Simulation summary

Within DFT-r2SCAN, an H atom (neighbours Ga at 1.65 Å (which has 3 O), In at 1.88 Å (4 O); nearest O at 2.72 and 2.77 Å) at an O vacancy holding two H (charge +1; as two H on metals; the missing O was bonded to 2 In and 1 Ga; nearest metals Ga at 1.7 Å, In at 2.1 Å, Zn at 3.1 Å, In at 3.3 Å and Zn at 3.3 Å) in non-crystalline In–Ga–Zn oxide with [In]:[Ga]:[Zn] = 5:1:6 (remark: a learned potential made the glass; the structure isn't a minimum in HSE06; this form is never the stable one in HSE06) is found to have a ¹H isotropic hyperfine parameter a of 2.1 MHz, a principal value of A(¹H) with the smallest magnitude of 0.3 MHz, a ¹H HFCC (intermediate-magnitude principal component) of -0.6 MHz and a largest-magnitude principal value of the ¹H hyperfine tensor of 6.5 MHz.
Within r²SCAN+rVV10, the reaction Si3H8(g) + H* → Si2H5* + SiH4(g) (exchange with a surface group; the molecule's Si atom gives one of its own H atoms to the leaving group, and takes the surface's) at a surface Si atom on H-covered Si(111) (1.15 nm² cell) (remark: the saddle covers only part of the step) is found to have a zero-point energy correction to the activation barrier from the adsorbed state of -0.02 eV and a ZPE(TS) − ZPE(separated reactants) of -0.01 eV.